DFT results

At the r2SCAN+rVV10 with HSE06 band edges level, R-3m Sb(0001) on P63/m Si3N4(10-10) (remark: this method failed a lab check: a barrier's change between two metals on one substrate) shows a Schottky barrier height for electrons of 3.65 eV and a Schottky barrier height for holes of 2.14 eV.
At the r2SCAN+rVV10 with HSE06 band edges level, the hexagonal NbGe₂ (0001)/cubic CaSe (100) interface (remark: this method failed a lab check: a barrier's change between two metals on one substrate) shows a Schottky barrier height for electrons of 1.10 eV and a Schottky barrier height for holes of 1.74 eV.
At the r2SCAN+rVV10 with HSE06 band edges level, Ir (111) on baddeleyite-structured ZrO₂ (001) shows a Schottky barrier height for electrons of 1.82 eV.
At the r2SCAN+rVV10 with HSE06 band edges level, Fm-3m Co(111) on F-43m ZnS(111)A, fit 2 (remark: this method failed a lab check: a barrier's change between two metals on one substrate) shows a Schottky barrier height for electrons of 2.08 eV and a Schottky barrier height for holes of 1.32 eV.
According to r2SCAN with HSE06 band edges, the interface between LaSi₂ and CdZnTe₂ (110) (remark: this method failed a lab check: a barrier's change between two contacts on one III–V crystal; this method failed a lab check: a barrier's change between two nitrides or other such compounds on Si or Ge) has a Schottky barrier height for electrons of 0.416 eV and a Schottky barrier height for holes of 1.06 eV.
At the r2SCAN with HSE06 band edges level, the interface between Pt₂Si and Si (111) shows a Schottky barrier height for electrons of 0.687 eV and a Schottky barrier height for holes of 0.432 eV. Experimentally, Pt2Si on Si has a Schottky barrier for electrons of 0.78 eV.
According to r2SCAN with HSE06 band edges, the interface between Ta₂Si and SiGe (100) has a Schottky barrier height for electrons of 0.577 eV and a Schottky barrier height for holes of 0.457 eV.
At the r2SCAN with HSE06 band edges level, the interface between Ru and InP (100) (remark: this method failed a lab check: a barrier's change between two contacts on one III–V crystal; this method failed a lab check: a barrier's change between two nitrides or other such compounds on Si or Ge) shows a Schottky barrier height for electrons of 0.310 eV and a Schottky barrier height for holes of 1.03 eV. Experiment gives Ru on InP a Schottky barrier for holes of 0.57 eV (in air).
According to r2SCAN+rVV10 with HSE06 band edges, the tetragonal RuO₂ (100)/cubic CaO (100) interface (remark: this method failed a lab check: a barrier's change between two metals on one substrate) has a Schottky barrier height for electrons of 4.48 eV and a Schottky barrier height for holes of 0.836 eV.
According to r2SCAN+rVV10 with HSE06 band edges, the hexagonal Co (10-10)/cubic LiCl (100) interface (remark: this method failed a lab check: a barrier's change between two metals on one substrate) has a Schottky barrier height for electrons of 3.69 eV and a Schottky barrier height for holes of 4.21 eV.
According to r2SCAN+rVV10 with HSE06 band edges, monolayer SnSe on Ti3C2Cl2 (remark: this method failed a lab check: a barrier's change between two contacts, against spectra) has a Schottky barrier height for electrons of 1.27 eV and a Schottky barrier height for holes of 0.275 eV.
At the r2SCAN with hybrid band edges level, amorphous Si0.7Al0.3O1.13N0.48 on 4H-SiC (remark: a learned potential made the glass; this method failed a lab check: barrier for electrons) shows a conduction band lineup (Si₀.₇Al₀.₃O₁.₁₃N₀.₄₈ measured from 4H-SiC) of 2.12 eV.
According to r2SCAN+rVV10 with HSE06 band edges, the cubic ScRh₃ (110)/cubic ZnS (110) interface (remark: this method failed a lab check: a barrier's change between two metals on one substrate) has a Schottky barrier height for electrons of 1.46 eV and a Schottky barrier height for holes of 1.94 eV.
According to r2SCAN+rVV10 with HSE06 band edges, the cubic Au (111)/tetragonal MgF₂ (100) interface (remark: this method failed a lab check: a barrier's change between two metals on one substrate) has a Schottky barrier height for electrons of 3.39 eV and a Schottky barrier height for holes of 6.24 eV.
According to r2SCAN with HSE06 band edges, the interface between ZrN and Ge (111) (remark: this method failed a lab check: a barrier's change between two nitrides or other such compounds on Si or Ge) has a Schottky barrier height for electrons of 0.282 eV and a Schottky barrier height for holes of 0.371 eV.
At the r2SCAN with HSE06 band edges level, the interface between Ba and CdS (000-1) (remark: this method failed a lab check: a barrier's change between two contacts on one III–V crystal; this method failed a lab check: a barrier's change between two nitrides or other such compounds on Si or Ge) shows a Schottky barrier height for electrons of -0.244 eV and a Schottky barrier height for holes of 2.41 eV.
At the r2SCAN+rVV10 with HSE06 band edges level, the cubic Al (110)/tetragonal HfSiO₄ (101) interface, lattice match 2 (remark: this method failed a lab check: a barrier's change between two metals on one substrate) shows a Schottky barrier height for electrons of 2.47 eV and a Schottky barrier height for holes of 4.82 eV.
According to r2SCAN+rVV10 with HSE06 band edges, the rhombohedral Y₂C (10-14)/cubic CaS (100) interface (remark: this method failed a lab check: a barrier's change between two metals on one substrate) has a Schottky barrier height for electrons of 0.182 eV and a Schottky barrier height for holes of 3.21 eV.
According to r2SCAN+rVV10 with HSE06 band edges, Pnma Nb2C(201) on Fm-3m Ar(111) (remark: this method failed a lab check: a barrier's change between two metals on one substrate) has a Schottky barrier height for electrons of 2.58 eV and a Schottky barrier height for holes of 7.83 eV.
According to r2SCAN with HSE06 band edges, the interface between CoSi and Si (111) has a Schottky barrier height for electrons of 0.517 eV and a Schottky barrier height for holes of 0.602 eV. Experiment gives CoSi on Si a Schottky barrier for electrons of 0.68 eV (n-type) and a Schottky barrier for holes of 0.38 eV (p-type).
At the r2SCAN+rVV10 with HSE06 band edges level, the monoclinic NbSb₂ (001)/cubic ZnS (100) interface, lattice match 2 (remark: this method failed a lab check: a barrier's change between two metals on one substrate) shows a Schottky barrier height for electrons of 1.88 eV and a Schottky barrier height for holes of 1.53 eV.
According to r2SCAN with HSE06 band edges, the interface between TiSi₂ and GaP (110) (remark: this method failed a lab check: a barrier's change between two contacts on one III–V crystal; this method failed a lab check: a barrier's change between two nitrides or other such compounds on Si or Ge) has a Schottky barrier height for electrons of 1.03 eV and a Schottky barrier height for holes of 1.20 eV.
According to r2SCAN+rVV10 with HSE06 band edges, the rhombohedral Ni₃Se₂ (10-11)/cubic BaSnO₃ (100) interface (remark: this method failed a lab check: a barrier's change between two metals on one substrate) has a Schottky barrier height for electrons of 0.136 eV and a Schottky barrier height for holes of 2.45 eV.
At the r2SCAN+rVV10 with HSE06 band edges level, the cubic Ag (111)/orthorhombic Si₂CN₄ (100) interface (remark: this method failed a lab check: a barrier's change between two metals on one substrate) shows a Schottky barrier height for electrons of 3.54 eV and a Schottky barrier height for holes of 2.23 eV.
At the r2SCAN+rVV10 with HSE06 band edges level, monolayer GeSe on Re(0001) (remark: the sheet didn't stay whole; this method failed a lab check: a barrier's change between two contacts, against spectra) shows a Schottky barrier height for electrons of 0.901 eV and a Schottky barrier height for holes of 0.969 eV.
According to r2SCAN+rVV10 with HSE06 band edges, the cubic YB₁₂ (110)/cubic CuI (110) interface (remark: this method failed a lab check: a barrier's change between two metals on one substrate) has a Schottky barrier height for electrons of 2.04 eV and a Schottky barrier height for holes of 0.515 eV.
At the r2SCAN+rVV10 with HSE06 band edges level, the TiSe₂/α-In₂Se₃ monolayer (tetrahedral In down) contact (remark: this method failed a lab check: a barrier's change between two contacts, against spectra) shows a Schottky barrier height for electrons of 1.28 eV and a Schottky barrier height for holes of 0.255 eV.
According to r2SCAN+rVV10 with HSE06 band edges, I4/mmm In(101) on Fm-3m CeO2(111) (remark: this method failed a lab check: a barrier's change between two metals on one substrate) has a Schottky barrier height for electrons of 0.765 eV and a Schottky barrier height for holes of 2.71 eV.
According to r2SCAN+rVV10 with HSE06 band edges, the cubic AuZn (110)/monoclinic HfSe₃ (001) interface (remark: this method failed a lab check: a barrier's change between two metals on one substrate) has a Schottky barrier height for electrons of 0.203 eV and a Schottky barrier height for holes of 0.624 eV.
At the r2SCAN+rVV10 with HSE06 band edges level, P63/mmc PdTe(10-10) on C2/m Ga2O3(100) (remark: this method failed a lab check: a barrier's change between two metals on one substrate) shows a Schottky barrier height for electrons of 1.36 eV and a Schottky barrier height for holes of 2.81 eV.
At the r2SCAN+rVV10 with HSE06 band edges level, the cubic HoHg (100)/cubic MgAl₂O₄ (100) interface (remark: this method failed a lab check: a barrier's change between two metals on one substrate; 4f levels left out) shows a Schottky barrier height for electrons of 1.80 eV and a Schottky barrier height for holes of 5.47 eV.
According to r2SCAN+rVV10 with HSE06 band edges, the Au (100)/WSi₂N₄ monolayer contact (remark: this method failed a lab check: a barrier's change between two contacts, against spectra) has a Schottky barrier height for electrons of 1.50 eV and a Schottky barrier height for holes of 1.20 eV.